Calculations on the band of the O-H stretch of hydrogen-bonded OH bonded to Si (one mode per cell) at the reacting site after the step O-H* + InMe3 → O-InMe2* + CH4 on OH-terminated α-cristobalite SiO2(101) with 4.9 single Si-OH groups per nm² (1.6 nm² surface cell) with r2SCAN+rVV10 (remark: such values missed their lab check in r2SCAN+rVV10; the product may have lower forms; rough for a hydrogen-bonded group) yield an anharmonic wavenumber (Morse estimate) of 3290 cm-1.
With r2SCAN+rVV10, we obtain for the band of the antisymmetric N-H stretch of weakly hydrogen-bonded NH2 bonded to Si (2 modes per cell) at the reacting site before the step N-H* + SiMe2(NMe2)2 → N-SiMe2(NMe2)* + HNMe2 on β-Si3N4(0001) with 6.0 NH2/nm² and 6.0 NH/nm² (1.5 nm² surface cell) (remark: such values missed their lab check in r2SCAN+rVV10; rough for a hydrogen-bonded group) an anharmonic wavenumber (Morse estimate) of 3441 cm-1.
Calculations on the band of the O-H stretch of weakly hydrogen-bonded OH bonded to two Al (the lower in wavenumber of 2 such; one mode per cell) at the reacting site after the step O-H* + SiMe2(NMe2)2 → O-SiMe2(NMe2)* + HNMe2 on hydroxylated α-Al2O3(0001) surface with 15.3 bridging OH groups per nm² (1.4 nm² surface cell) with r2SCAN+rVV10 (remark: such values missed their lab check in r2SCAN+rVV10; the product may have lower forms; rough for a hydrogen-bonded group) yield an anharmonic wavenumber (Morse estimate) of 3667 cm-1.